Calculated properties

| Compound | Space group | System | Functional | Remark | Result |
|---|---|---|---|---|---|
| clean AlN(11-20) surface | - | reaction C3H8(g) → CH(CH3)2* + H* (dissociative adsorption; CH(CH3)2 goes to the Al atom and H to the N atom) at two bonded surface atoms (bare Al and bare N), 1.07 nm² cell | rev-vdW-DF2//r²SCAN+rVV10 | not checked against measurements | energy change on reactant adsorption (adsorbed minus separated) -0.50 eV; reaction energy relative to the separated reactants -0.55 eV |
| reaction Mo(PhMe)* → Mo* + PhMe* on Mo(110) | - | - | harmonic transition-state theory on optB88-vdW//rev-vdW-DF2 | the same calculation in rev-vdW-DF2 missed its lab check on barriers; an adsorbate's ring lies on the surface, and has nearly left its metal | log10(k$_{f}$/s⁻¹) at 200 °C 9.5; log10(k$_{f}$/s⁻¹) at 300 °C 10.2; log10(k$_{f}$/s⁻¹) at 400 °C 10.6 |
| Rh | Fm-3m | Al-N pair (Al on Rh's site and interstitial N), 108-site supercell, 3.38 Å apart, sharing 3 host neighbours, N beside 6 Rh | r2SCAN | - | change in total relaxation volume on association of the two defects -0.1 Å3; max. displacement of a matrix atom 0.11 Å; QTAIM atomic charge q(Al) 2.06 e; d$_{min}$(Al-Rh) 2.64 Å; offset Δr(Al) from the lattice site 0.06 Å; QTAIM atomic charge q(N) -0.88 e |
| Ga-vacancy defect near the interface of a pseudomorphically strained Al$_{0.25}$Ga$_{0.75}$N epilayer on GaN(0001) | - | 1.6 Å into the Al0.25Ga0.75N from interface 1, the Ga face, (0001), of GaN against Al0.25Ga0.75N, at a site bonded to 4 N | r2SCAN | one site in one model; a broken-symmetry spin state; the same calculation in HSE06 missed its lab check | effective correlation energy U_eff at charge state 0 0.91 eV |
| amorphous SiO$_{2}$ surface model (OH coverage = 4.1 nm⁻²) | - | band of the Si-O stretch of OH bonded to Si (mixed with the bend of OH bonded to Si; motion of the slab's own bonds; the higher in wavenumber of 2 such; one mode per cell) at the reacting site after the step O-H* + SiMe3(OMe) → O-SiMe2(OMe)* + CH4, 1.5 nm² cell | PBEsol | such values missed their lab check in r2SCAN+rVV10; one small patch, and a learned potential made the glass; the product may have lower forms | harmonic frequency ω 992 1/cm |
| W$_{2}$C | #162 | vacancy-assisted Sc migration, on W's site, paired with a vacancy of W | optB86b-vdW on r²SCAN geometries | the same calculation in r2SCAN missed its lab check | extrinsic diffusion activation energy (fixed vacancy concentration) 3.04 eV |
| SiC | #216 | substitutional Mg on the Si site at the Si core of a Lomer dislocation, Burgers vector 1/2⟨110⟩, line along ⟨110⟩, glide plane (001), core structure: 5/7 ring, one defect per 12.3 Å of line | r2SCAN | the crystal between the cell's cores is strongly sheared | distance between Mg and its closest neighboring atom at the core, charge -1 2.15 Å; Löwdin charge on Mg at the dislocation core in charge state -1 1.53 e; Hirshfeld moment on the Mg atom at the dislocation core (q = -1) 0.05 μB; separation between the most favourable binding site and the centre of the dislocation core in charge state -1 1.7 Å; percentage excess in Voronoi volume, in the pristine core, at its preferred site in charge state -1 14.5 % |
| GaN(10-10), with one NH2 on each top Ga and one H on each top N | - | band of the rock of NH2 bonded to Ga (2 modes per cell) at the reacting site before the step N-H* + SiMe3(NMe2) → N-SiMe3* + HNMe2, 1.0 nm² cell | PBEsol | - | intensity-weighted mean harmonic frequency 841 1/cm |
| 1L-ZrOI2 in the NbOI2-type phase | - | relaxed from a polar start | HSE06 on r²SCAN+rVV10 geometries | not checked against measurements; it has no polar well | E$_{VBM}$(Γ) − E$_{vac}$ (top side) -6.332 eV; E$_{CBM}$(Γ) − E$_{vac}$ (top side) -4.425 eV |
| clean Ta(110) surface | - | reacted NO (split into N (on Ta) and O (on Ta)), coverage 0.81 per nm² | r²SCAN on r²SCAN+rVV10 geometries | other products may be lower | work function after adsorption 4.70 eV |
| C | Fd-3m | Al on C's site next to B on C's site, charge -1, spin 1/2, about C3v symmetry, nucleus: Al with 3 C at 1.78 Å and 1 B at 1.86 Å, part of the defect, 1.86 Å from the atom with the most spin | HSE06 | the isotropic part lacks core polarization | ²⁷Al Fermi contact coupling A$_{iso}$ 183 MHz; ²⁷Al anisotropic hyperfine constant b (A∥ = a + 2b) 50.2 MHz |
| clean Ge(100)-p(2×2) surface with asymmetric dimers | - | N atom (in C2H6N; bonded to 2 C, and to Ge of the surface) of the adsorbed product of the step Hf(NMe2)3* → Hf(NMe2)2* + NMe2* (earlier: Hf(NMe2)4 dissociates at its bond to NMe2), coverage 0.78 per nm² | PBEsol ΔSCF on r²SCAN+rVV10 geometries | not checked against measurements; the product may have lower forms | ΔE$_{B}$(N 1s) vs. N bonded to 2 C and 1 Hf in Hf(NMe2)4(g) -0.30 eV |